Within r2SCAN, the (118) surface of TaBeB (space group I-4m2) is found to have a surface formation energy of 3.67 J/m^2.

marcasite-type RuTe2 (space group Pnnm) (temperature: 300) was studied in r2SCAN, where its κph ∥ c (300 K, BTE, r2SCAN) equals 26.30 W m-1 K-1.

orthorhombic Rb2Tl2HgMn5Te8 (space group P21212, orthorhombic) was studied in r²SCAN+rVV10, where its calculated density equals 5.96 g cm⁻³, its decomposition energy (negative if stable) equals 13 meV/atom and its atomization energy per atom equals 3.12 eV per atom.

Within PBEsol, tetragonal Hf2Nb2In (space group P4/nmm, tetragonal) is found to have a calculated Eg of 0.00 eV.

Within derived from AMSET without the carriers' screening of phonons (r²SCAN's bands fitted to HSE06's, with spin-orbit coupling), and from the phonons' Boltzmann equation (r²SCAN), orthorhombic RhGeTe (space group Pbca, orthorhombic) is found to have a peak n-type ZT at 600 K with the lattice thermal conductivity scaled from 300 K of 0.19.

The (10-1) surface of Tl2Ta3NbO11 (space group C2/c) was studied in r2SCAN, where its surface formation energy equals 0.86 J/m^2.

Within r²SCAN+rVV10, cubic HfOS (hafnium oxysulfide) (space group P213, cubic) is found to have a highest Γ-point phonon frequency without LO–TO splitting of 605 cm⁻¹, an absolute Raman efficiency of the dominant line in the 120–400 cm⁻¹ window of 317.4 10⁻⁹ per cm and steradian, an integrated intensity of the strongest Raman peak between 120 and 400 cm⁻¹ relative to the whole spectrum of 26 % and a combined scattering efficiency of all Raman peaks from 120 to 400 cm⁻¹ (longitudinal optical phonons omitted) of 760.2 10⁻⁹ per cm and steradian.

LiMgBN2 (space group I-4m2) was studied in rev-vdW-DF2, where its calculated Eg equals 2.51 eV.

Within perturbation theory (r²SCAN), triclinic AgAuInGaTe3Se (space group P1, triclinic) (temperature: 900, bands: hse06, carriers: holes, doping: 19) is found to have an electronic relative permittivity εel provided to AMSET of 10.4.

rutile TiO2 (space group P42/mnm) was studied in r²SCAN with the gap of HSE06, with independent particles, where its k (film, λ = 633 nm) equals 0.00 and its real part of the film's complex refractive index at 633 nm equals 2.55.

monoclinic ordered Hg0.25Cd0.5Zn0.25Sb (space group Pc, monoclinic) was studied in r2SCAN, where its r2SCAN Boltzmann-transport lattice thermal conductivity κl along the best-conducting direction at 300 K equals 0.41 W m-1 K-1.

cubic NaPaRu8P24 (space group Pm-3, cubic) was studied in r2SCAN, where its E_form equals -0.65 eV per atom.